At the HSE03 level, lithium antimonide (Immm, orthorhombic) shows a calculated band gap of 1.11 eV. Experimentally, Li3Sb (α, Na3As type, P63/mmc) has a band gap of 1.0 eV (thermal gap, approximate).
At the TPSS level, Al2Tl2P2SbAs (Pm, monoclinic) shows a calculated band gap of 0.00 eV.
According to PBEsol, tetragonal zirconium trialuminide has a lattice constant a of 3.987 Å, a lattice constant c of 17.18 Å, a density of 4.188 g/cm³, a mean distance to the nearest neighbour of 2.820 Å and a shortest distance between two atoms of 2.819 Å. As measured, it has a = 4.007, c = 17.286 Å (D0_23) and a density of 4.098 g/cm³ (X-ray density).
At the WC level, the (001) surface of MnS2 (Pa-3) (5.4 Å film) shows a largest spin moment on one atom of 3.027 μB.